Computed values

ReS3SeW (P3m1, No. 156) / PBE+D3(BJ) / cell volume per atom 17.8 Å3/atom